* post-reactive complex for IrF6 + Al(C2H5)3 → Ir(C2H5)F5 + Al(C2H5)2F (ligand exchange, gas phase), quartet spin state: ωB97X-D3(BJ) Ir-F distance (bond that the reaction breaks) 3.95 Å, Ir-F Mayer bond order (bond that the reaction breaks) 0.00, Al-C distance (bond that the reaction breaks) 4.78 Å, Al-C Mayer bond order (bond that the reaction breaks) 0.00, Ir-C distance (bond that the reaction forms) 2.04 Å, Ir-C Mayer bond order (bond that the reaction forms) 0.95
* gaseous PF2Br, name: bromodifluorophosphine: binary-encounter-Bethe (BEB) theory on Hartree-Fock orbitals with an ωB97M-V threshold (remark: not checked against measurements) total electron-impact ionization cross section at 12 eV 0.136 Å², total electron-impact ionization cross section at 15 eV 1.05 Å², total electron-impact ionization cross section at 20 eV 2.54 Å², total electron-impact ionization cross section at 30 eV 5.04 Å², total electron-impact ionization cross section at 50 eV 7.32 Å², total electron-impact ionization cross section at 70 eV 7.95 Å²
* V_O in amorphous In-Ga-Zn-O (In:Ga:Zn = 3:2:1 at. ratio), simulation cell of 174 atoms, sample ID 6: HSE06 + transition-state theory with r2SCAN prefactors (remark: a learned potential made the glass; not checked against measurements) log10 of the defect's diffusivity in cm²/s (charge +2, at 100 °C) -19.4, log10 of the defect's diffusivity in cm²/s (charge +2, at 200 °C) -15.1, log10 of the defect's diffusivity in cm²/s (charge +2, at 300 °C) -12.3, log10 of the defect's diffusivity in cm²/s (charge +2, at 400 °C) -10.4
* isolated neutral Sc–Tl atom pair, lowest-energy electronic solution found, classical scattering integral over the repulsive part of the pair potential, Tl impact on Sc at rest, energy as E_lab: scalar-relativistic r2SCAN (remark: not checked against measurements) nuclear stopping cross section (at 555 eV) 793 eV Å², nuclear stopping cross section (at 1664 eV) 1450 eV Å², nuclear stopping cross section (at 5546 eV) 2630 eV Å², nuclear stopping cross section (at 16639 eV) 4170 eV Å²
* InGaZnO4 (amorphous, bare surface), Si atom (bonded to 2 H and N, and to O of the surface) of intact adsorbed SiH3(NiPr2), surface concentration Γ = 0.86 nm⁻²: r2SCAN ΔSCF on r2SCAN+rVV10 geometries (remark: its lab check passed, but had no case like this; one small patch, and a learned potential made the glass; partly dissociated, with a bond stretched by over 18%; at best metastable, as a reacted form is lower; a bond of the surface opens) core-level Si 2p3/2 binding energy (from the vacuum level of the adsorbate-free surface, calibrated to one measured line) 107.27 eV
* baddeleyite (ZrO2), O-O pair (O_{i}–O_{i}), charge -2, atom: Zr with 9 O at 2.08 to 2.74 Å, 2.1 Å from the defect: r2SCAN ΔSCF (remark: such values missed their lab check, which had only other elements) core-level Zr 3d binding-energy shift (relative to the perfect crystal) -0.58 eV, initial-state part of the Zr 3d shift (relative to the perfect crystal) -0.49 eV, final-state (screening) part of the Zr 3d shift (relative to the perfect crystal) -0.09 eV
* gaseous TiCl3(NEtMe), name: trichloro(ethylmethylamido)titanium: ωB97X-D3(BJ) shortest Ti-Cl distance (center to ligand) 2.185 Å, longest Ti-Cl distance (center to ligand) 2.205 Å, Ti-N distance 1.809 Å, smallest Cl-Ti-Cl angle 110 degrees, largest Cl-Ti-Cl angle 112 degrees, smallest Cl-Ti-N angle 107 degrees
* alpha-Ga2O3 [R-3c], Ta on Ga's site, in the growth that favours it most, with chemical potentials relative to the elements of -2.61 eV for Ta and -0.17 eV for Ga: r2SCAN with HSE06 band edges (remark: not checked against measurements) formation energy with Fermi level at valence band top (charge +2) -5.98 eV, formation energy with Fermi level in mid gap -1.34 eV